DFT results

Task: estimate the r2SCAN result for Co at the coincidence interface of Mo(110) with β-Si3N4(0001) (one solute atom per 1.05 nm², matched at 15:2 surface cells, rotated by 19.5°, Si3N4 strained by 3.6% and 1.5%) (remark: not checked against measurements; an idealized interface, with no sites tried inside the Si3N4; the fracture surfaces are metastable; the parted face has a broken bond, near which the guest sits; includes a transfer of charge that parted faces wouldn't have).
Answer: ΔE$_{seg}$^s, bulk Mo substitutional site → Si$_3$N$_4$ fracture surface (negative if segregation is favored) -1.75 eV